At the r2SCAN level, Ti₂ZnGa (P4/mmm, No. 123) ((001) biaxial strain, ε = +3.6%) shows a mean density of states in a window of roughly ±0.2 eV centred on EF of 0.772 states/eV per atom, an average band velocity magnitude at EF of 2.590 10⁵ m/s, an energy difference ΔE with respect to the unstrained lattice of 12.11 meV atom⁻¹ and an average in-plane normal stress (+ tensile, − compressive) of 3.724 GPa.
According to MS0, Ga₃AlN₂As₂ (Pm, No. 6) ((001) biaxial strain, ε = +1%) has a mean density of states in a window of roughly ±0.2 eV centred on EF of 0.021 states/eV per atom.